Simulation summary

amorphous SiO2 with 4.1 F per nm², etch step (*O)3SiF + H(g) → (*O)2SiHF + *O• (H• breaking the Si-O back bond, from the Si side), at a site where one Si atom starts bonded to F at 1.56, O at 1.61, O at 1.62, O at 1.63 Å, 1.45 nm² cell
functional: r2SCAN+rVV10
remark: this method missed its lab check on barriers; one patch of a glass that a learned potential made; one site of one small amorphous model; semilocal DFT tends to lower or remove radicals' barriers; the surface is metastable, as it has a lower form
activation barrier relative to the adsorbed state: 2.32 eV
relative energy of the transition state, with the separated reactants as zero: 2.21 eV
Ea,rev: 1.22 eV
overall barrier height, max(Ej − Ei) for state j after state i: 2.32 eV